Zn2GeSiN4 in Pmn21 / DFT-HSE06 / κ_ph(300 K) along a from HSE06 Boltzmann transport calculations: 63.20 W/mK / HSE06-BTE κ_l ∥ b at room temperature: 51.49 W/mK / c-axis κ_l at room temperature obtained by solving the BTE at the HSE06 level: 64.51 W/mK / phonon mean free path at which the normalized cumulative κ_L reaches 0.5 (BTE with HSE06, T = 300 K): 557.5 nm / average isotopically pure lattice thermal conductivity at room temperature (BTE, HSE06): 64.78 W/mK / fractional four-phonon scattering rate Γ_4/Γ_tot of heat-carrying phonons at room temperature from the HSE06 Boltzmann transport equation (BTE): 3.3 %
rhombohedral Cu2O3 in R-3c, (01-12) slab / r²SCAN+U / surface energy γ: 1.1 J/m^2